Computed values

Pb₂(BF₄)F₃ in Fdd2, no. 43
functional: PBE
formation enthalpy: -2.6 eV per atom

Eu₂H₂(BH₄)Cl in Cm, no. 8
functional: r2SCAN
formation enthalpy: -0.9 eV per atom

FeVO(PO₄) in C2/c, no. 15
functional: r2SCAN+U
density ρ: 4.02 g/cc
energy above the lowest-energy combination of other phases: 4 meV per atom

lithium europium phosphide LiEuP in P6₃/mmc, no. 194
functional: r2SCAN
formation enthalpy: -1.2 eV per atom

cesium thallium tin telluride CsTlSn₂Te₆ in P1, no. 1
functional: r2SCAN
cell volume per atom: 45 A^3/atom

strontium lutetium silver telluride SrLuAgTe₃ in Cmcm, no. 63
functional: r2SCAN
net magnetization: 0.0 Bohr magnetons per atom

manganese palladium hydride MnPdH₃ in C2/c, no. 15
functional: r2SCAN
density ρ: 6.54 g/cc
energy above the lowest-energy combination of other phases: 192 meV per atom
cohesive energy of the solid: 2.89 eV per atom
total density of states (TDOS) at E_F: 0.13 per eV per atom

LiBaInP2 in Pmc21
functional: PBE
density ρ: 4.40 g/cc
energy above the lowest-energy combination of other phases: -12 meV per atom
cohesive energy of the solid: 3.30 eV per atom

magnesium vanadium oxide MgV₂O₄ in I4₁/a, no. 88
functional: r2SCAN+U
shear elastic modulus: 71 GPa
elastic modulus: 187 GPa

LuY3W2O12 in P2/c
functional: r2SCANh
formation enthalpy: -3.3 eV per atom

rubidium lutetium selenide RbLuSe₂ in P6₃/mmc, no. 194
functional: HSE06
computed direct gap E_g^dir: 3.61 eV

half-doped lanthanum strontium manganite in R32, no. 155
functional: r2SCAN
density ρ: 6.28 g/cc
cohesive energy of the solid: 5.76 eV per atom
total density of states (TDOS) at E_F: 0.114 per eV per atom
expt.: La0.5Sr0.5MnO3 (alloy, rhombohedral perovskite, R-3c): density = 6.24 g/cm³ (powder XRD Rietveld)

TiV6Ge6 in P6/mmm
functional: r2SCAN
cell volume per atom: 15 A^3/atom

lithium magnesium indium sulfide LiMg₂InS₄ in Pmn2₁, no. 31
functional: r2SCAN+rVV10
net magnetization: 0.0 Bohr magnetons per atom

barium palladium tungsten oxide Ba₂PdWO₆ in Fm3̄m, no. 225
functional: PBE
computed direct gap E_g^dir: 0.91 eV

ZnTh₂TiP₂N₈ in C2, no. 5
functional: r2SCAN
cell volume per atom: 12 A^3/atom